Simulation summary

ordered W0.75Mo0.25SeTe (Pm) (under uniaxial strain of -2.4% in the [100] direction) was studied in DFT-LDA, where its calculated energy gap equals 0.90 eV. MoRu3 (P3m1) (under uniaxial strain of +1% in the [0001] direction) was studied in r²SCAN, where its V/N equals 14.2 Å³ per atom. Within LAK, 2H-zinc sulphide (from an initial WZ structure) (remark: doubtful: it includes the strain energy of another functional's geometry) is found to have a ΔE_f of -1.10 eV atom⁻¹. As measured, ZnS (phase not stated) has a formation enthalpy of -48.5 kcal/mol (298 K). Within GGA-PBE, NiAl2B6 (R-3m) is found to have a density of 3.919 g/cc, a ⟨d_NN⟩ of 1.924 Å, a cell parameter a of 5.193 Å, a unit-cell edge length c of 9.659 Å and an average distance from the Ni site to its 12 nearest neighbors of 2.361 Å. Within CHGNet 0.3.0 (machine-learned potential), ordered InP0.5Sb0.5 (R3m) (under uniaxial strain of -1.5% in the [0001] direction) is found to have a V/N of 30.7 Å³ per atom. Within vdW-DF-cx, CdMnS2 (Cm) (at the lattice parameters of CdZnS2) is found to have a max. atomic spin moment m_s of 4.399 Bohr magnetons. Within PBE+D3(BJ), ordered SnS1.5Te0.5 (P3m1) is found to have a ΔE_f of -0.39 eV atom⁻¹. ordered HfSe1.25Te0.75 (Cm) (Cm ordered phase, 54% dissimilar pairs) was studied in optB88-vdW (remark: doubtful: it includes the strain energy of another functional's geometry), where its relative energy vs. the Cm ordering with 33% heteroatomic pairs equals -2.591 meV atom⁻¹. cesium tetrachlorochromate(II) (Cs2CrCl4) (I4/mmm) was studied in SCAN, where its Fermi-level density of states equals 0.103 states/eV per atom, its spin polarisation near the Fermi level equals 100 % and its max. atomic spin moment m_s equals 3.775 Bohr magnetons. ordered ScIn0.5Al0.5O3 (R3) (+2% biaxial strain in (0001), no Poisson relaxation) was studied in GGA-PBE, where its calculated energy gap equals 3.10 eV. A freestanding sheet of HfMoSe4 (at the lattice parameters of VMoSe4) was studied in GGA-PBE, where its ⟨d_NN⟩ equals 2.568 Å, its thickness excluding van der Waals radii equals 3.608 Å and its average distance from the Hf site to its 6 nearest neighbors equals 2.636 Å. A sheet of Cr4S3OBr4 (+2% biaxial strain in its plane) was studied in HSE03 (remark: doubtful: the step to a band edge, which was taken from another method's bands, may not hold here), where its calculated energy gap equals 1.67 eV.